Calculated properties

- periclase (MgO), Na–vacancy defect pair (Na_Mg–V_Mg), charge +1, spin 2, about C2v symmetry, nucleus: Na with 6 O at 2.21 to 2.25 Å, part of the defect, 2.25 Å from the atom with the most spin: PBEsol on HSE06 geometries e²qQ/h for ²³Na -1.14 MHz, Voronoi atomic spin population ρ -0.002 electrons
- TiC (Fm-3m, No. 225), Ge impurity, rich limits from the elemental reference phases or the onset of spontaneous vacancy formation, neglecting secondary compound phases: RPBE on r2SCAN geometries (remark: not checked against measurements) equilibrium interstitial diffusion activation energy Q in the Ti-rich limit, measured from its lowest-energy site 6.61 eV, equilibrium interstitial diffusion activation energy Q in the C-rich limit, measured from its lowest-energy site 6.11 eV
- MeCpPtMe3/H2O2 thermal ALD of Pt on Pt(111), doses: 10 Pa for 2 s then 100 Pa for 10 s, with 5 s purges: a mean-field microkinetic model on RPBE//rev-vdW-DF2 (worse than guessing on published processes) (remark: this model missed its lab check; the model has no sink for the precursor's carbon, so any that stays limits growth; saturation is unsure, as dense layers rebuild the surface; no growth of Pt; that may be false, as this functional puts deposition too far uphill) net Pt atom uptake per ALD cycle at 100 °C 0.00 atoms/nm², net Pt atom uptake per ALD cycle at 200 °C -0.096 atoms/nm²
- CH3CCH2* → CH2CCH2* + H* on η2-CuAl(001) (Al/Cu-terminated, axis convention b < c < a): optB88-vdW//rev-vdW-DF2 (remark: not checked against measurements) reaction energy for separately adsorbed reactants and products -0.45 eV
- clean anatase TiO2(101) surface, surface Ti atom (bonded to 5 O, and to N of the adsorbate; 0.8 Å below the adsorbate-free surface's top heavy atom) beside intact adsorbed aniline, 0.86 nm⁻² coverage: HSE06 ΔSCF on r2SCAN+rVV10 geometries (remark: its calibration, in a metal, may not carry over; less sure, as electrons probably drifted into a level that the hole pulls down; less sure for a transition metal in a compound) BE(Ti 2p3/2) relative to E_vac of the surface prior to adsorption (single-line experimental calibration) 463.49 eV
- Mo(110) (clean), band of the bend of CH bonded to two C and two Mo (mixed with the C-C stretch of CH bonded to two C and two Mo; the 6th highest in wavenumber of 7 such; 4 modes per cell) at the reacting site before the step C5H5* + H* → CpH (earlier: CpH dissociates at a bond to H), supercell cross-section 1.1 nm²: rev-vdW-DF2 (remark: such values missed their lab check in r2SCAN+rVV10) ω_harm (intensity-weighted mean) 872 cm^-1
- gas-phase formation of Ni(CH2CHCH2)(CH3CH2O) and CH3CHCH2 from Ni(CH2CHCH2)2 and CH3CH2OH by protonolysis: ωB97M-V//ωB97X-D3(BJ) Eckart tunneling correction factor for the highest transition state at 100 °C 1, Eckart tunneling correction factor for the highest transition state at 200 °C 1, Eckart tunneling correction factor for the highest transition state at 300 °C 1, Eckart tunneling correction factor for the highest transition state at 400 °C 1
- Si-Si oxidation in SiH(SiH3)F-SiH3 (Si cluster model) by aqueous H2O2 + HF, 1 mol dm⁻³ preassociated etchant, 3 further water molecules treated explicitly, oxidation in more than one elementary step: PBE0-D3(BJ)/SMD//B3LYP-D4 (remark: this method missed its lab check; a structure keeps a stray imaginary mode) ΔG_RC relative to isolated reactants (T = 25 °C) 22.1 kJ/mol
- aqueous cleavage of the Si-Sb bond of Si(OH)3-SbH2 (a cluster model of antimony-doped silicon) by F⁻, 3 additional explicit H₂O, etchant at 1 mol L⁻¹, associative reaction path: DLPNO-CCSD(T)/CBS//B3LYP-D4 plus ωB97M-V/SMD solvation (remark: this method missed its lab check; no saddle was found, so a constrained structure stands in for it) free energy of the second transition state (Si–Sb bond breaking) relative to the isolated reactants at 25 °C 13.9 kJ/mol
- ScF3(100) at its fivefold site, reaction Sc(C2H5)3* → Sc vacancy + Sc(C2H5)3(g) at a top Sc atom (originally bonded to 5 F), 1.62 nm² cell: r2SCAN+rVV10 (remark: not checked against measurements; includes a rearrangement of the surface; the vacancy's form may be peculiar to r2SCAN+rVV10) desorption energy of the etching product 4.86 eV
- zincblende Si0.5Ge0.5, Si-site Se (Se_Si), an ordered alloy, charge +1, spin 1/2, about Td symmetry, nucleus: Ge with 4 Si at 2.40 Å, 7.69 Å from the atom with the most spin, mean of 12 alike: PBEsol on HSE06 geometries (remark: the isotropic part lacks core polarization) isotropic component of the germanium-73 hyperfine tensor -1.70 MHz, anisotropic ⁷³Ge hyperfine coupling constant b (A∥ = a + 2b) -0.10 MHz
- SiH2Cl adsorbed on Si-terminated CoSi2(111) precovered with 0.7 iPr-dad per nm², 1.49 nm² cell, iPr-dad: 1,4-diisopropyl-1,4-diazabutadiene: RPBE//rev-vdW-DF2 (remark: the same calculation in rev-vdW-DF2 missed its lab check on clean surfaces) formation energy taking SiH4(g), HCl(g) and H2(g) as reference states -1.17 eV